{"compound": "zinc-blende GaAs", "system": "point defect C_{Ga}, net charge +1 e", "method": "DFT (PBEsol)", "C self-force constant (same in all directions) [eV/Å²]": 10.4}
{"compound": "c-BN", "system": "point defect C_{B}, net charge +1 e", "method": "DFT (PBEsol)", "C self-force constant (same in all directions) [eV/Å²]": 39.2}
{"compound": "cubic BAs", "space_group": "F-43m", "system": "point defect C_{B}, net charge +1 e", "method": "DFT (PBEsol)", "C self-force constant (same in all directions) [eV/Å²]": 15.8}
{"compound": "2H-AlN", "system": "point defect C_{N}, neutral charge state with 1 unpaired electron", "method": "r2SCAN meta-GGA", "on-site force constant of C along the softest direction [eV/Å²]": 13.7, "on-site IFC of C (intermediate axis) [eV/Å²]": 17.7, "on-site IFC of C (stiffest axis) [eV/Å²]": 23.0}
{"compound": "zinc-blende BP", "space_group": "F-43m", "system": "point defect C_{B}, neutral charge state with 1 unpaired electron", "method": "DFT (PBEsol)", "remark": "from a small supercell, whose images affect the defect strongly; sensitive to a small gap between the defect's levels", "C self-force constant (same in all directions) [eV/Å²]": 17.6}
{"compound": "corundum (Al2O3)", "system": "point defect C_{O}, q = -1, 1 unpaired spin", "method": "r2SCAN meta-GGA", "on-site force constant of C along the softest direction [eV/Å²]": 14.0, "on-site IFC of C (intermediate axis) [eV/Å²]": 27.8, "on-site IFC of C (stiffest axis) [eV/Å²]": 35.8}
{"compound": "MgO", "space_group": "Fm-3m", "system": "C on O's site, charge +4, C relaxed off the site, like an interstitial beside a vacancy", "method": "DFT (PBEsol)", "on-site force constant of C along the softest direction [eV/Å²]": 24.3, "on-site IFC of C (intermediate axis) [eV/Å²]": 24.3, "on-site IFC of C (stiffest axis) [eV/Å²]": 30.2}
{"compound": "ZB InAs", "system": "point defect C_{As}, net charge -1 e", "method": "HSE06 hybrid DFT", "C self-force constant (same in all directions) [eV/Å²]": 12.4}
{"compound": "4H-SiC", "system": "polytype: 4H, site: C_h (hexagonal)", "method": "r2SCAN meta-GGA", "on-site force constant of C along the softest direction [eV/Å²]": 25.0, "on-site IFC of C (intermediate axis) [eV/Å²]": 25.5, "on-site IFC of C (stiffest axis) [eV/Å²]": 25.5}
{"compound": "alpha-Ga2O3", "system": "point defect C_{O}, charge state +4, C relaxed off-center, resembling an interstitial–vacancy pair", "method": "r2SCAN meta-GGA", "on-site force constant of C along the softest direction [eV/Å²]": 7.8, "on-site IFC of C (intermediate axis) [eV/Å²]": 38.0, "on-site IFC of C (stiffest axis) [eV/Å²]": 42.0}
{"compound": "wurtzite BeO", "space_group": "P63mc", "system": "C on Be's site, charge +2", "method": "DFT (PBEsol)", "on-site force constant of C along the softest direction [eV/Å²]": 37.1, "on-site IFC of C (intermediate axis) [eV/Å²]": 38.3, "on-site IFC of C (stiffest axis) [eV/Å²]": 38.3}
{"compound": "monoclinic HfO2", "system": "point defect C_{O}, O_3c site, charge state q = -2", "method": "HSE06 hybrid DFT", "on-site force constant of C along the softest direction [eV/Å²]": 4.9, "on-site IFC of C (intermediate axis) [eV/Å²]": 22.6, "on-site IFC of C (stiffest axis) [eV/Å²]": 41.3}